## CdHgSTe (space group P3m1), (11-20) surface, 8.7 Å film
LDA results
ionisation energy: 5.63 eV

## monoclinic Bi3 Sb1 Se3 Te3 (space group #6), free-standing 2D crystal, layer count 1
PBEsol+D3(BJ) results
remark: doubtful: it includes the strain energy of another functional's geometry
E_form: -0.12 eV per atom

## cubic Li₃Sb (lithium antimonide) (space group #225)
SCAN results
calculated widest DOS gap near the Fermi level EF: 1.018 eV
calculated energy gap between occupied and unoccupied states: 1.018 eV
measured: band gap 1.25 eV (β)

## trigonal Pd4 Se4 Te6 Ti1 (space group #156)
PBE results
remark: doubtful: it includes the strain energy of another functional's geometry
E_form: -0.34 eV per atom

## As5 Ge6 P1, free-standing 2D crystal
PBE results
enthalpy of mixing from the two-dimensional end members GeP and GeAs of the same structure type: 1.38 meV/atom

## rock-salt MgSe (space group Fm-3m)
r²SCAN results
lattice parameter a: 5.464 angstrom
mass per unit volume: 4.206 g/cm^3
mean nearest-neighbour distance: 2.732 angstrom
shortest interatomic contact: 2.732 angstrom
measured: a = 5.45 Å (rock-salt, 298 K), density 4.2 g/cm³ (rock salt)

## monoclinic Mo3 S3 Se7 W2 (space group #8), neutral W-site vacancy (V(W)) (next to 3 S and 3 Se), 30-atom supercell, elemental reference states
optB88-vdW results
remark: doubtful: it includes the strain energy of another functional's geometry
defect formation enthalpy ΔHf: 5.32 eV

## InYAl2N4 (space group P-42m), C substituting for N, 12.5% C
PBEsol results
calculated widest DOS gap near the Fermi level EF: 0.660 eV
calculated energy gap between occupied and unoccupied states: 0.660 eV

## Hf3ZrS5Se3 (space group Pm)
LDA results
calculated minimum direct band gap: 0.680 eV

## trigonal Al2 N3 Y1 (space group #164)
HSEsol results
calculated minimum direct band gap: 2.571 eV

## (11-20) wurtzite indium(III) nitride surface (space group #186), film thickness 9.0 Å
LAK results
remark: doubtful: it includes the strain energy of another functional's geometry
specific surface energy: 1.52 J m⁻²

## (100) tetragonal Au3 In1 surface (space group #139), film thickness 6.2 Å
PBE results
remark: doubtful
DOS within ~0.2 eV of EF: 0.341 states/eV per atom